{"formula": "GdTiO3", "sg": "Pnma", "xc": "DFT-PBE", "formation energy [eV/atom]": -3.19}
{"formula": "tetragonal La₂Sb", "sg": "I4/mmm", "case": "(112) slab", "xc": "DFT-PBE", "work function [eV]": 2.92}
{"formula": "cubic La₄Mg₃MnNi₁₆", "sg": "P4̄3m", "xc": "DFT-r2SCAN", "density [g/cm³]": 7.64, "cohesive energy [eV/atom]": 4.33, "states at Fermi level [per eV per atom]": 0.671}
{"formula": "orthorhombic Li₂CoRhO₄", "sg": "Imma", "xc": "r2SCAN+U", "density [g/cm³]": 5.68, "energy above competing phases [meV/atom]": 12}
{"formula": "rhombohedral LaCeTeF₄", "sg": "R3m", "xc": "r2SCAN+U", "volume [Å³/atom]": 17.9}
{"formula": "tetragonal BeSiP₂", "sg": "I4̄2d", "xc": "r2SCANh", "calculated band gap [eV]": 1.93}
{"formula": "Rb2Ac2SeS3", "sg": "Pm", "xc": "r2SCAN+rVV10", "volume [Å³/atom]": 33.3}
{"formula": "orthorhombic MgMoO₄", "sg": "Amm2", "experiment": "MgMoO4 (C2/m): formation enthalpy = -329.9 kcal/mol, or -2.384 eV/atom (298 K)", "xc": "DFT-HSE06", "formation energy [eV/atom]": -2.23}
{"formula": "hexagonal Ac₂PtSi₃", "sg": "P6/mmm", "xc": "DFT-r2SCAN", "density [g/cm³]": 8.56, "energy above competing phases [meV/atom]": -118, "cohesive energy [eV/atom]": 5.47, "states at Fermi level [per eV per atom]": 0.52}
{"formula": "monoclinic FeCrO₂(OH)₂", "sg": "Pm", "xc": "r2SCAN+U", "largest atomic moment [μB]": 3.94, "magnetisation [T]": 0.36, "lead of parallel spins over the best other order [meV per magnetic atom]": -88}
{"formula": "cubic Rb₂SeBr₆", "sg": "Fm3̄m", "xc": "r2SCAN+rVV10", "volume [Å³/atom]": 31.9}
{"formula": "orthorhombic CsPbBiF₆", "sg": "Cmcm", "xc": "DFT-r2SCAN", "volume [Å³/atom]": 18.8}
{"formula": "monoclinic C₂N₂Cl₄", "sg": "P2₁/c", "xc": "r2SCAN+rVV10", "formation energy [eV/atom]": 0.13}
{"formula": "hexagonal Sc₂O₂S", "sg": "P6₃/mmc", "xc": "DFT-PBE", "net magnetic moment [μB/atom]": 0.00}
{"formula": "triclinic BaAgF₆", "sg": "P1̄", "xc": "DFT-r2SCAN", "net magnetic moment [μB/atom]": 0.00}
{"formula": "MnB4O7", "sg": "R-3", "xc": "r2SCAN+U", "volume [Å³/atom]": 9.5}
{"formula": "Ta2O4IBr", "sg": "Amm2", "xc": "DFT-HSE06", "calculated least direct gap [eV]": 1.95}
{"formula": "tetragonal SrCu₂O₂", "sg": "I4₁/amd", "xc": "r2SCAN+rVV10", "bulk modulus [GPa]": 87}
{"formula": "orthorhombic CsCoO₂", "sg": "Pnma", "xc": "r2SCAN+U", "density [g/cm³]": 5.08, "energy above competing phases [meV/atom]": 27}
{"formula": "trigonal NaCuNb₂S₄", "sg": "P3m1", "xc": "DFT-r2SCAN", "density [g/cm³]": 4.86, "energy above competing phases [meV/atom]": 36, "cohesive energy [eV/atom]": 4.90}
{"formula": "monoclinic SrCrTeO₆", "sg": "C2/c", "xc": "r2SCAN+U+rVV10", "volume [Å³/atom]": 13.4}
{"formula": "orthorhombic Li₄IrN₂", "sg": "Immm", "xc": "DFT-r2SCAN", "shear modulus [GPa]": 32, "Young's modulus [GPa]": 79}
{"formula": "Sr4Ni3C18", "sg": "P-3m1", "xc": "r2SCAN+rVV10", "formation energy [eV/atom]": -0.08}
{"formula": "TiFeNiPt", "sg": "P4/mmm", "xc": "DFT (LDA)", "density [g/cm³]": 12.18, "states at Fermi level [per eV per atom]": 0.78}
{"formula": "PtI2", "sg": "I41/a", "xc": "HSE06+D3", "net magnetic moment [μB/atom]": 0.00}
{"formula": "tetragonal LiCd₂GaS₄", "sg": "I4̄", "xc": "r2SCANh", "calculated band gap [eV]": 3.06}
{"formula": "CaB2O4", "sg": "I-4", "experiment": "CaB2O4 (Pbcn): formation enthalpy = -3.0071 eV/atom (298 K)", "xc": "DFT-r2SCAN", "formation energy [eV/atom]": -2.83}
{"formula": "EuHfIr2Pt4", "sg": "I4/mmm", "xc": "DFT-r2SCAN", "density [g/cm³]": 18.84, "energy above competing phases [meV/atom]": 230, "cohesive energy [eV/atom]": 6.38, "states at Fermi level [per eV per atom]": 0.95}
{"formula": "cubic Ac₂NiCoO₆", "sg": "Fm3̄m", "xc": "r2SCAN+U", "volume [Å³/atom]": 11.9}
{"formula": "hexagonal Ti₂Hg₂C", "sg": "P6₃/mmc", "xc": "DFT-r2SCAN", "formation energy [eV/atom]": -0.53}
{"formula": "tetragonal MnFeCo₄Si₂", "sg": "P4/mmm", "experiment": "Co2Fe0.5Mn0.5Si (alloy, Heusler, Fm-3m): saturation moment per atom = 1.38 μB (epitaxial film, SQUID magnetometry)", "xc": "DFT-r2SCAN", "net magnetic moment [μB/atom]": 1.38}
{"formula": "rhombohedral Ga₂(PO₄)F₃", "sg": "R3", "xc": "DFT-HSE06", "calculated least direct gap [eV]": 5.66}